When Ga₂GeTe [I-42d] (+1% (001) biaxial strain) is calculated with PET-OMat-S (machine-learned potential), the energy relative to the unstrained structure is 1.184 meV/atom and the average in-plane stress (tensile positive) is 0.673 GPa. We ran HISS on Sn3SiGe [R3m] and found that its atomic volume is 28.7 A^3/atom.